K2InTlI6 (R3); r2SCAN; me* 0.57 m_0
TiIrZnAl (F-43m, #216); r2SCAN+D3(BJ)-ATM; me* 1.30 m_0
KCdTlCl6 (P312); PBEsol; me* 0.80 m_0
Ca4AsS2Cl (I4/mmm); r2SCAN (remark: doubtful); me* 0.43 m_0
In2Ga2AlP5 (Imm2, #44); r2SCAN-L; me* 0.13 m_0
Cu4In3GaO8 (P-3m1); PBEsol; me* 0.48 m_0
Ga5P3Sb2 (R3m, #160); HISS; me* 0.13 m_0
YSc6InN8 (Cmmm, #65); BEEF-vdW; me* 0.28 m_0
BiGaSb2S6 (R3m, #160); r2SCAN+D3(BJ)-ATM; me* 0.34 m_0
KLiCdS2 (I-4m2); r2SCAN+rVV10; me* 0.27 m_0
Al3InO4 (Amm2, #38); HISS; me* 0.88 m_0
MgHg2Zn2Se5 (I-4m2, #119); LDA; me* 0.04 m_0
Na3AgBr3I (Cm, #8); PBEsol; me* 0.35 m_0
Rh2Cl2IBr3 (P1, #1); rVV10; me* 1.05 m_0
In2GaAl2Sb5 (I-4m2, #119); OFR2; me* 0.04 m_0
AlB2AsPSb (Cm, #8); r2SCAN (remark: doubtful); me* 0.39 m_0
RbScTe2 (R-3m, #166); r2SCAN; me* 0.67 m_0
Na2In3Cl5 (C2/m); PBEsol (remark: doubtful); me* 0.41 m_0
Cd3BeS3Te (R3m, #160); r2SCAN; me* 0.19 m_0
Ga5PAs4 (Imm2, #44); r2SCAN; me* 0.07 m_0
MgLi2SiSSe3 (Cm, #8); PBEsol; me* 0.25 m_0
La2GeTiO6 (R-3, #148); PBEsol; me* 0.72 m_0
Y3Sc2GaN6 (P3m1, #156); PBEsol (remark: doubtful: the gap is so narrow that the bands may be inverted); me* 0.24 m_0
Be2Zn3S3Te2 (R3m); SG4; me* 0.19 m_0
In4AlSb5 (I-4m2, #119); r2SCAN; me* 0.03 m_0
K2Li3I5 (C2/m, #12); r2SCAN; me* 0.32 m_0
CsNaZnS2 (C2/c, #15); r2SCAN; me* 0.28 m_0
Sr3In2O5Se (P4/mmm, #123); PBEsol; me* 0.19 m_0
Rb3Ag3Sb2 (R-3m, #166); PBEsol; me* 0.30 m_0
KNaTl2Br4 (P2/m, #10); mBEEF; me* 0.76 m_0
Al5AsSb4 (R3m, #160); r2SCAN; me* 0.15 m_0
MgAl2Se4 (I-42m); HSE06; me* 0.21 m_0